When a random alloy of Cu₂ZrIn₀.₂₅Al₀.₇₅ [#225] is calculated with DFT-r2SCAN, the heat of formation is -0.36 eV atom⁻¹.
We ran DFT-r2SCAN on a (100)-oriented TlBaVO₄ surface [#62] (terminated by Tl over 3 O (out of VO₃), V (out of VO₃) and Ba₂O₂) and found that its filled surface-state level above Ev is 0.17 eV and its mean of the two principal surface stresses (tension positive) is 0.2 N/m.
We ran r²SCAN+rVV10 on AsTeSe4 [C2/m] and found that its interlayer spacing in the crystal is 6.16 angstrom and its shortest distance between atoms in adjacent layers is 3.58 angstrom.
We ran DFT-r2SCAN on a (010)-oriented Mo₃Cr₂MnB₄ surface [#38] (terminated by a half layer of Cr over Mo) and found that its mean of the two principal surface stresses (tension positive) is 2.9 N/m.